First-principles data

Task: estimate the r2SCAN+SOC result for ScPt2Ga (P63/mmc, #194).
Answer: formation energy -1.09 eV per atom

Task: estimate the PBEsol+D3(BJ) result for HgAlAsSe (R3m, #160).
Answer: formation energy -0.29 eV per atom

Q: What does r2SCAN+D3(BJ)-ATM+SOC give for YAgSe2 (P212121)?
A: The formation energy is -1.44 eV per atom.

Q: What does hybrid DFT (HSE06) give for Cu10InSn (C2/m)?
A: The formation energy is -0.02 eV per atom.